{"compound": "InGa3P4", "space_group": "Amm2", "method": "DFT (LDA)", "remark": "doubtful: it includes the strain energy of another functional's geometry", "energy of mixing from GaP and InP in the P42/mnm structure [meV/atom]": 21.52}
{"compound": "InGaP2", "space_group": "Cmmm", "method": "DFT (LDA)", "remark": "doubtful: it includes the strain energy of another functional's geometry", "energy of mixing from GaP and InP in the P42/mnm structure [meV/atom]": 15.18}